Simulation summary

Compound & Space group & Functional & Result \\
\hline
AlAgSeS & I2_12_12_1 & PBE & frequency of the lowest Γ-point optical mode (negative values denote imaginary frequencies) 22.97 1/cm \\
ZrCs4GeCl12 & R-3m & PBEsol & frequency of the lowest Γ-point optical mode (negative values denote imaginary frequencies) 26.23 1/cm; mean electronic dielectric constant ε∞ 3.031; n∞ (orientational average) 1.741 \\